Calculated properties

We ran r2SCAN meta-GGA on AgZrLa2 (No. 123) and found that its V_zz(La) is -9.77 ×10²¹ V/m², its quadrupole asymmetry parameter for lanthanum is 0.00, its absolute value of the nuclear quadrupole coupling constant of lanthanum is 48.7 MHz, its La NQR frequency ν_NQR (highest line) is 10.4 MHz, its V_zz(Zr) is 6.76 ×10²¹ V/m² and its quadrupole asymmetry parameter for zirconium is 0.00.